{"compound": "Cu1 Zn6 Zr2", "space_group": "P-3m1, trigonal", "method": "HSE", "N(E) within ~0.2 eV of EF [states/eV per atom]": 0.435}
{"compound": "As4 Mg2 Si1 Sn1", "space_group": "I-4, tetragonal", "system": "Mg-site In (InMg) (site 2 of 2), 1 in 10", "method": "mBEEF", "remark": "doubtful: it includes the strain energy of another functional's geometry", "substitutional energy [eV]": 1.80}
{"compound": "Hf1 S2 Se4 Sn2", "space_group": "P3m1, trigonal", "system": "S-site N (NS) (next to 3 Hf), 1 in 8", "method": "r²SCAN+D3(BJ)", "remark": "doubtful: the moment doesn't fit the electron count, so bands are partly filled on this k-mesh", "total spin magnetic moment of the cell [Bohr magnetons]": 0.556, "highest spin magnetic moment among all atomic sites [Bohr magnetons]": 0.187}
{"compound": "monoclinic Sr2SiO4", "system": "Si-site Mg (MgSi), 1 in 4", "method": "GGA-PBEsol", "total spin magnetic moment of the cell [Bohr magnetons]": 2, "highest spin magnetic moment among all atomic sites [Bohr magnetons]": 0.512}
{"compound": "C1 Nb2 S1 Se1", "system": "neutral vacancy on the Se sublattice (VSe) in a sheet, 35-atom cell, from the pure elements", "method": "PET-OMAD-S (machine-learned potential)", "formation energy E_f [eV]": 1.48}
{"compound": "Bi1 Pd6 Zr1", "space_group": "P4/mmm, tetragonal", "method": "vdW-DF2", "N(E) within ~0.4 eV of EF [states/eV per atom]": 0.446}
{"compound": "Al12 Mo1 Ti1 W2", "space_group": "Pmm2, orthorhombic", "system": "neutral vacancy on the Al sublattice (VAl) (site 7 of 8), 32-atom cell", "method": "r²SCAN", "average outward displacement of the defect's nearest neighbors [Å]": -0.052, "maximum change in position of a host atom [Å]": 0.164}
{"compound": "C3 Mo4", "space_group": "R3m, rhombohedral", "system": "neutral vacancy on the Mo sublattice (VMo) (site 3 of 4), 28-atom cell, Mo-rich", "method": "PET-OMAD-S (machine-learned potential)", "formation energy E_f [eV]": 2.70}